tetragonal SrCaTa₂O₆ [I4̄2m], +3% equibiaxial strain in (110), other strain components zero; MACE-MPA-0 (machine-learned potential); energy relative to the unstrained cell 30.19 meV/atom; mean in-plane stress, positive in tension 11.35 GPa
monoclinic RbKLa₂Te₄ [C2/m]; PET-OMat-S+D3(BJ) (machine-learned potential); volume 39 Å³/atom